Calculated properties

Q: What does rev-vdW-DF2 give for atomic H adsorbed on Ni/Si-terminated NiSi(111) precovered with 1.9 (EtCp) per nm² (1.54 nm² cell) (remark: this method missed its lab check on clean surfaces)?
A: The energy of formation from H2(g) is -0.60 eV.

Task: estimate the optB88-vdW//rev-vdW-DF2 result for SiHI2 on tetragonal WSi2(112), Si-terminated, precovered with CH (6.4 nm⁻²) (1.24 nm² cell) (remark: the same calculation in rev-vdW-DF2 missed its lab check on clean surfaces; the surface itself rearranges; the layer rearranges into a higher form than its reference, and a lower one may exist).
Answer: formation energy E_f with respect to gaseous HI, SiH4 and H2 -2.61 eV

Task: estimate the HISS result for interstitial oxygen in amorphous gallium zinc oxide (Ga:Zn = 1:1) (at a site where it rests at charge 0 as a peroxide ion, with O bonded to Zn at 1.96 Å, Zn at 2.07 Å, and O bonded to Zn at 2.03 Å, Zn at 2.16 Å, Zn at 2.19 Å, Zn at 2.42 Å, Fermi level at the conduction band minimum, against ½O2) (remark: a learned potential made the glass; not checked against measurements, and a related check on crystals missed; one site in one model; may include the glass's own relaxation).
Answer: formation energy in charge state 0 0.69 eV and formation energy in charge state -2 -3.09 eV

Task: estimate the optB88-vdW//rev-vdW-DF2 result for the CH2CH2I adsorbate on Ir(111) precovered with ethylcyclopentadienyl at an areal density of 1.9 nm⁻² (1.61 nm² cell) (remark: the same calculation in rev-vdW-DF2 missed its lab check on clean surfaces).
Answer: formation energy E_f with respect to gaseous CH4, HI and H2 0.62 eV

Q: What does rev-vdW-DF2 give for CH3CHCH on Al/Cu-terminated η2-CuAl(001) (axis setting b < c < a) (remark: this method missed its lab check)?
A: The reaction energy of formation from gaseous CH4 and gaseous H2 is 2.49 eV.

Q: What does optB88-vdW//rev-vdW-DF2 give for Rh(CO)2/Rh(100) (remark: the same calculation in rev-vdW-DF2 missed its lab check)?
A: The formation energy relative to Rh(s), CH4(g), H2O(g) and H2(g) is 1.88 eV.

Q: What does HISS give for near-interface C interstitial in nitrided SiO2/4H-SiC on the polar faces (0.6 Å into the amorphous SiO2 from interface 2, the C face, (000-1), of 4H-SiC against nitrided SiO2, bonded to 1 C + 1 O at charge +2, bonded to 1 C + 1 O + 1 Si at charge -2, Fermi level at the VBM of 4H-SiC, against graphite) (remark: one site in one model; not checked against measurements)?
A: The defect formation energy in charge state +2 is 1.27 eV.

Task: estimate the RPBE//rev-vdW-DF2 result for Ru(C2H4)Cl3 adsorbed on the Al/Ru-terminated RuAl(110) surface (remark: the same calculation in rev-vdW-DF2 missed its lab check).
Answer: formation energy relative to Ru(s), CH4(g), HCl(g) and H2(g) 0.64 eV

Q: What does RPBE//rev-vdW-DF2 give for SiH3 adsorbed on a MnP-type RhSi(011) slab (axes b < a < c), Si-terminated and precovered with 12.6 Si per nm² (1.58 nm² cell) (remark: the same calculation in rev-vdW-DF2 missed its lab check on clean surfaces; the search may have missed a lower arrangement of the layer)?
A: The reaction energy of formation from gaseous SiH4 and gaseous H2 is -0.32 eV.

Q: What does optB88-vdW//rev-vdW-DF2 give for CHCHC surface species on a NiAl(100) slab with aluminum termination (remark: the same calculation in rev-vdW-DF2 missed its lab check)?
A: The reaction energy of formation from gaseous CH4 and gaseous H2 is 3.14 eV.

Q: What does HISS give for an O vacancy near the interface of monoclinic HfO2(001) on amorphous SiO2 (1.5 Å into the monoclinic HfO2 from interface 1, at a site bonded to 3 Hf, Fermi level at the VBM of monoclinic HfO2, against O2 molecules) (remark: one site in one model; a lower state of another sort isn't counted; not checked against measurements)?
A: The defect formation energy in charge state +2 is -1.31 eV.

Task: estimate the r2SCAN+rVV10//rev-vdW-DF2 result for atomic H adsorbed on Ru(10-15) precovered with 0.6 cymene per nm² (1.69 nm² cell, cymene: p-cymene) (remark: the same calculation in rev-vdW-DF2 missed its lab check on clean surfaces; the search may have missed a lower arrangement of the layer).
Answer: energy of formation from H2(g) -0.84 eV